Task: estimate the LAK ΔSCF on r2SCAN geometries result for an O atom (neighbours Ga at 1.83 Å (which has 4 O), Ga at 1.92 Å (5 O), Zn at 1.93 Å (5 O)) in a-Ga-Zn-O (cation ratio Ga:Zn = 1:1) (defect-free, melt-quenched sample 1) (remark: not checked against measurements; a learned potential made the glass).
Answer: O 1s XPS binding energy shift vs. the mean over O atoms in the defect-free film -0.26 eV